orthorhombic germanium selenide, nanosheet, layer number N = 1 by rVV10 => mean nearest-neighbour distance 2.581 Å, out-of-plane distance between the outermost atoms 2.598 Å, a 4.005 Å, unit-cell edge length b 4.370 Å
trigonal MgCdSe2 (P3m1), (11-20) face, 6.5 Å thick by HSE06@PBE => calculated direct gap Eg,dir 2.968 eV
cubic silver oxide, phosphorus-for-oxygen substitution (PO), substitution level 1/8 by DFT (r2SCAN) => a 4.821 Å, mean distance between the dopant and its 4 nearest neighbours 2.288 Å, change in cell volume per atom 4.325 %
trigonal CuInO2 (copper indium oxide) (P3m1), (11-20) face, 8.6 Å thick by revPBE => work function φ 4.54 eV
orthorhombic Hf3CN2 (Immm) by DFT (PBEsol) => cell volume per atom 11.6 Å^3/atom
Si2CGe (R3m), (11-20) surface, 5.0 Å film by RPBE => calculated electronic band gap 0.00 eV
monoclinic ScNbS4 (P2/m), nanosheet, layer number N = 1 by rev-vdW-DF2 => work function φ 6.25 eV
BAs (boron arsenide), neutral missing boron atom (VB) in a sheet, B-rich environment, 32 atoms per supercell by DFT (PBEsol) (remark: doubtful) => E_form 2.55 eV